surface reaction Ru(CH2CHCHCH2)(CO)3(ads) → Ru(CO)3(ads) + CH2CHCHCH2(ads) on CO-covered Ru(0001) (7.5 CO per nm²), simulation cell of 1.59 nm² in the surface plane; harmonic transition-state theory on RPBE//rev-vdW-DF2 (remark: the saddle has no imaginary mode on a rigid slab; may be too fast, as any rise to the separated fragments isn't counted; the reactant is unbound in this method, so this means little); decadic logarithm of the forward rate coefficient in s⁻¹ at 200 °C: -5.1; decadic logarithm of the forward rate coefficient in s⁻¹ at 300 °C: -1.8; decadic logarithm of the forward rate coefficient in s⁻¹ at 400 °C: 0.6
gallium nitride (GaN), complex of an iron-for-gallium substitution and fluorine in an interstitial position (Fe_Ga–F_i), net magnetization 3 μB (q = +1), 4 μB (q = 0), metastable geometry for q = 0; DD-r2SCAN + one-dimensional multiphonon theory with HSE06 coupling (remark: the same atoms are lower as another defect; may be a broken-symmetry spin state; the pair isn't bound at some charges; from an extrapolated curve; such values missed their lab check badly, and real capture can be far faster); hole trapping cross-section at 300 K, direct multiphonon mechanism, trap charge 0 before capture: 1.8e-14 cm²
F_O defect in a-Ga-Zn-O (Ga/Zn = 2/1), at an O site with original Ga–O bond lengths of 1.84, 1.86 and 1.89 Å; HISS (remark: a learned potential made the glass; not checked against measurements; one site in one model; a lower form exists); Fermi level, counted upwards from the conduction band minimum, at which the ion takes two electrons and parts into a neutral O vacancy and a distant ion (charge +1): 0.01 eV
Zn2SnO4 (P4122) with 12.5% of the Sn sites occupied by Ta (1.5×10²¹ cm⁻³), periodic charge-neutral doping, pristine r2SCAN lattice constants, SOC not included; TASK on r2SCAN geometries (remark: the same calculation in HSE06 missed its lab check); Fermi level position above the VBM: 4.196 eV; blue shift of the absorption edge: 1.302 eV; electron conductivity effective mass: 0.597 m₀; unscreened free-carrier plasma energy: 1.89 eV
wurtzite ZnO (space group P63mc), Cu on Zn's site next to S on O's site, charge +2, C1 symmetry, local vibrational mode: the highest of 3 found about its light atoms, mainly a stretch of O-S; HSE06 at r2SCAN's lattice (remark: its lab check passed, but had no case like this); harmonic frequency: 770 1/cm
Al3O3N (amorphous), one Kr atom, at one cell's bottleneck, in a ring of 5 Al, 3 N and 2 O atoms, centred 1.85 Å from the nearest atom of the undisturbed glass, closest contact Kr to Al 2.33 Å; r2SCAN+rVV10 (remark: not checked against measurements; a learned potential made the glass; bonds of the glass change; a lower path may be missing); bottleneck energy of the easiest permeation path through the glass, relative to the permeant in vacuum: 7.81 eV; diffusion barrier (highest point on the lowest-barrier path through the glass, relative to the lowest-energy site): 5.01 eV; ΔZPE (permeation barrier): 0.03 eV
aqueous [MoO2(C2HO4)(C2H2O4)(C2O4)]⁻, distorted octahedral, singlet, ligand bound by 4 carboxyl O, protonated at carboxyl O ×3; ligand, in any protonation state: oxalate; ωB97M-V/SMD//B3LYP-D4 with no outer waters; min. Wiberg BO for Mo–O(carboxyl): 0.13; highest WBI among the bonds from Mo to the ligand's carboxyl O atoms: 0.53; smallest Mo–O(oxo) WBI: 1.68; WBI_max(Mo=O): 1.86
zirconium disilicide (ZrSi2) (space group Cmcm), zinc diffusing by the vacancy mechanism, on Si's site, paired with a Si vacancy, axes c < a < b, rich limits from the pure elements or spontaneous vacancy formation, competing phases ignored; optB86b-vdW on r2SCAN geometries (remark: the same calculation in r2SCAN missed its lab check; diffusion in real samples may be far faster); Q with thermal equilibrium vacancies (Zr-rich limit): 1.41 eV; Q with thermal equilibrium vacancies (Si-rich limit): 2.41 eV
hydroxylated m-ZrO2(-111) slab with 4.5 bridge-bonded OH per nm² of surface, surface Zr atom (bonded to 6 O, and to O of the adsorbate; 1.6 Å below the adsorbate-free surface's top heavy atom) beside intact adsorbed butanal, adsorbed at a surface density of 0.75 × 10¹⁴ per cm²; PBEsol ΔSCF on r2SCAN+rVV10 geometries (remark: its lab check passed, but had no case like this; its calibration, in a metal, may not carry over; a bond of the surface opens; less sure for a transition metal in a compound); Zr 3d5/2 BE (vs. E_vac of the adsorbate-free surface, one-point calibration to experiment): 185.72 eV
bixbyite-structure Y2O3(111) surface hydroxylated with 3.1 bridge-bonded OH per nm², reaction O-Y(C5H5)2* + H2O → O-Y(C5H5)(OH)* + CpH (co-reactant's ligand exchange; following O-H* + YCp3 → O-Y(C5H5)2* + CpH; the grafted Y is bonded to one O and one OH of the surface), 1.94 nm² slab cell; HSE06-D3(BJ)//r2SCAN+rVV10 (remark: not checked against measurements); adsorption energy before reaction, E(adsorbed) − E(separated): -1.06 eV; reaction energy from separated reactants to separated products: 0.22 eV; E_rxn at the most stable site found (separated products vs. separated reactants): -0.09 eV; product-complex energy relative to the separated reactants (products adsorbed, not yet desorbed): -0.34 eV; E_des (product): 0.56 eV
zincblende SiGe, manganese-for-silicon substitution (Mn_Si), an ordered alloy, charge 0, spin 3/2, about C3v symmetry, nucleus: Si with 4 Ge at 2.40 Å, 7.84 Å from the atom with the most spin, mean of 6 alike; DD-PBE0 on HSE06 geometries (remark: may be spin-contaminated; sensitive to the k-mesh; the isotropic part lacks core polarization); ²⁹Si isotropic hyperfine coupling constant: 0.76 MHz; anisotropic part b of the silicon-29 hyperfine interaction (where A∥ = a + 2b): 0.50 MHz
amorphous InGaZnO_x (In/Ga/Zn molar ratio 1/1/4), Ga atom (bonded to 5 O; 3.84 Å from the defect) at an O vacancy (charge 0; the missing O was bonded to 4 Zn; nearest metals Zn at 1.6 Å, Zn at 1.7 Å, Zn at 1.8 Å, Zn at 1.8 Å and Ga at 3.5 Å); r²SCAN (remark: not checked against measurements; a learned potential made the glass; with the core hole its sign may differ); initial-state Ga 1s binding energy relative to the average for gallium in the defect-free film: 0.18 eV; initial-state Ga 1s core-level shift (CLS) from the same atom's binding energy in the pristine structure: 0.01 eV
B out-diffusion at the N-terminated ε-TaN(10-11) surface, B areal density 1.2 nm⁻², from the energetically preferred site 2.15–4.3 Å below the surface to that in the top 2.15 Å; r2SCAN+rVV10 on rescaled rev-vdW-DF2 geometries (remark: not checked against measurements; the saddle leads to a state with a displaced host atom; not the effective barrier, as the route passes a lower minimum that would trap the atom); energy of the saddle point relative to the starting site, without zero-point energy: 1.48 eV
β-Ga2O3 (space group C2/m), Li on Ga's site next to a vacancy of O, on the Ga site with 4 O neighbours at a mean 1.84 Å and the O site with 3 Ga neighbours at a mean 1.91 Å, net spin 1 μB at charge +1 and 0 μB at charge 0; r²SCAN (remark: such values missed their lab check); energy of the effective phonon mode at charge +1, 1D configuration coordinate for the +1/0 transition: 30 meV; E(q = 0, R_eq of q = +1) − E(q = 0, R_eq of q = 0): 1.13 eV; S (q = 0, from the q = +1 geometry): 26; energy of the effective phonon mode at charge 0, 1D configuration coordinate for the +1/0 transition: 38 meV; emission linewidth at 0 K for electron capture by the +1 charge state: 0.59 eV
SiH4* + Cl* → SiH3* + HCl* on Rh(211) predosed to 5.6 Cl per nm², simulation cell of 1.07 nm² in the surface plane; optB88-vdW//rev-vdW-DF2 (remark: the same calculation in rev-vdW-DF2 missed its lab check on clean surfaces' barriers; an adsorbed state may be short-lived; only a state on top of the layer, and a chemisorbed one may have been missed; it may split as it lands; only an estimate, as no saddle converged); energy barrier measured from the isolated adsorbed reactants: 0.48 eV
SiH3Cl(ad) → SiH2Cl(ad) + H(ad) on Ni/Si-terminated NiSi(111) precovered with CO at 8.6 × 10¹⁴ cm⁻², simulation cell of 1.16 nm² in the surface plane; harmonic transition-state theory on optB88-vdW//rev-vdW-DF2 (remark: the same calculation in rev-vdW-DF2 missed its lab check on clean surfaces' barriers; the surface itself rearranges; the layer rearranges into a higher form than its reference, and a lower one may exist); log10(k_rev/s⁻¹) at 300 °C, per site at unit coverages: 1.2
B1-phase AlN with Sr occupying 12.5% and Hf occupying 12.5% of cation sites, zero external stress, random alloy modelled by one Al36Sr6Hf6N48 SQS; r2SCAN+rVV10; cell volume per cation: 20.64 Å^3
β-Si3N4(0001) functionalized with NH2 at 6.0/nm² and NH at 6.0/nm², band of the N-H stretch of weakly hydrogen-bonded NH bonded to two Si (2 modes per cell) at the reacting site before the step Ru(chd)(CO)3 → Ru(chd)(CO)2* + CO (chd = 1,3-cyclohexadiene), lateral cell size 1.5 nm²; rev-vdW-DF2; mean bond distance of the stretching bonds: 1.032 Å
reaction Ru(CO)* → Ru* + CO* on Al-terminated RuAl(100) precovered with 16.7 O per nm², simulation cell of 1.07 nm² in the surface plane; harmonic transition-state theory on RPBE//rev-vdW-DF2 (remark: the surface itself rearranges; the layer rearranges into a lower form than its reference; the layer has a lower arrangement that the search missed; counts from the reactant's rearranged layer; the top may be too high, as its layer is in a higher form than the reactant's; only an estimate, as no saddle converged; may be too fast, as any rise to the separated fragments isn't counted); decadic logarithm of the forward rate coefficient in s⁻¹ at 200 °C: -3.4; decadic logarithm of the forward rate coefficient in s⁻¹ at 300 °C: -0.6; decadic logarithm of the forward rate coefficient in s⁻¹ at 400 °C: 1.5
titanium diboride (TiB2) (space group P6/mmm), potassium diffusing by the vacancy mechanism, Ti sublattice, paired with V_Ti, rich limits at the elemental references or the onset of spontaneous vacancy formation, other compounds not considered; PBEsol on r2SCAN geometries (remark: the same calculation in r2SCAN missed its lab check; may not be converged with the cell's size; diffusion in real samples may be far faster); Q with thermal equilibrium vacancies (Ti-rich limit): 11.02 eV; Q with thermal equilibrium vacancies (B-rich limit): 7.63 eV
CdF2 (111), reaction Cd* + 2 F* + HI(g) → Cd vacancy + CdFI(g) + HF(g) at a top Cd atom (originally bonded to 7 F), lateral cell area of 1.50 nm²; HSE06-D3(BJ)//r2SCAN+rVV10 (remark: r2SCAN+rVV10 missed its lab check on which materials etch); overall energy of reaction per atom etched: 2.81 eV
wurtzite AlN alloyed with Zn and Hf at 16.7% and 16.7% of the cation sites, respectively, (0001) thin film, in-plane biaxial strain 0%, one Al32Zn8Hf8N48 quasirandom supercell, homogeneous ferroelectric switching along the path through the planar h-BN-like configuration; r²SCAN (remark: not checked against measurements); ferroelectric switching barrier: 322.2 meV per formula unit; energy of the polarization-reversed state with respect to the starting state, for a fixed dopant arrangement: -7.9 meV per formula unit; spontaneous polarization P_s (half the switched charge along c): 120.6 μC/cm2
amorphous InGaZnO_x (In/Ga/Zn molar ratio 2/1/3), Zn atom (bonded to 4 O; 3.72 Å from the defect) at an O vacancy holding two H (charge +2; as one H on metal and a hydroxyl; the missing O was bonded to 3 In and 1 Zn; nearest metals In at 2.0 Å, Zn at 2.3 Å, In at 2.4 Å, In at 2.8 Å and Zn at 2.8 Å); LAK on r2SCAN geometries (remark: such values missed their lab check; a learned potential made the glass); ⁶⁷Zn quadrupolar coupling constant C_Q: 44.1 MHz
Ga-site W with added H close to the a-Al2O3/a-InGaZnO4 interface, a-InGaZnO4 side of interface 2, d = 2.6 Å; HSE (remark: one site in one model; its depth differs with its charge); total spin magnetization in charge state +4: 0.00 Bohr magnetons